| Formula | Case | Functional | Remark | Bader charge of the reacting W atom at the transition state [e] | Bader charge of the reacting Hf atom at the transition state [e] | Bader charge of the reacting Cl atom at the transition state [e] |
|---|---|---|---|---|---|---|
| bare tungsten(110) | reaction HfCl4 → HfCl3* + Cl* at a full inhibitor layer of (dimethylamino)trimethylsilane (bound by SiMe3(NMe2) → SiC5H14N* + ½ H2; 2.0 per nm²), 1.48 nm² of surface per supercell | r2SCAN+rVV10 | the inhibitors move aside, over an unknown barrier | 0.02 | 1.88 | -0.69 |